First-principles data

formula	symmetry	functional	shear modulus [GPa]	Young's modulus [GPa]	Poisson ratio	density [g/cm³]	hydrostatic bulk modulus [GPa]	universal anisotropy index
Pd2Te3	R-3c	r2SCAN+rVV10	17.5	49.0	0.40	8.05	78.5	1.8
Sc2Mo3Ge4	No. 62	r2SCAN	92.4	233	0.26	7.49	162	0.06
Cs2SnGe3O9	No. 176	r2SCAN	40.5	103	0.27	5.09	72.1	0.09
Sc3Mg2Al	No. 123	r2SCAN	36.1	90.2	0.25	2.67	59.5	4.1